Calculated properties

At the r2SCAN level, the C interstitial (C(i)) in copper in Fm-3m (supercell size: 108 sites) (remark: not checked against measurements) shows a stabilization energy relative to C sitting off-center in the Cu vacancy (positive if more stable, any replaced atom going to the bulk) of 0.98 eV.
According to r2SCAN, the N interstitial (N(i)) in copper dialuminide in I4/mcm (θ phase, 96-atom host supercell) (remark: not checked against measurements) has a site preference energy (by which it's more stable than N off-centre on a vacant Al site, in the Al-rich limit) of 1.09 eV and a site preference energy (by which it's more stable than N off-centre on a vacant Cu site, in the Al-rich limit) of 0.42 eV.
At the r2SCAN level, O off-centre on a vacant Ir site in iridium in Fm-3m (supercell size: 108 sites) (remark: not checked against measurements) shows a site preference energy over interstitial O (positive when the interstitial is less stable, any replaced atom going to the bulk) of 0.35 eV.
At the r2SCAN level, the O interstitial (O(i)) in molybdenum in Im-3m (supercell size: 108 sites) (remark: not checked against measurements) shows a stabilization energy relative to O sitting off-center in the Mo vacancy (positive if more stable, any replaced atom going to the bulk) of 0.35 eV.